DFT results

Q: What does r2SCAN+U give for monoclinic Ca<sub>2</sub>O<sub>6</sub>TaW (P2<sub>1</sub>/c)?
A: The largest sphere-integrated spin magnetisation is 1.43 μB and the energy difference E<sub>non</sub>-AM − E<sub>AM</sub> between the most stable non-altermagnetic and altermagnetic orders is -0.6 meV per magnetic atom.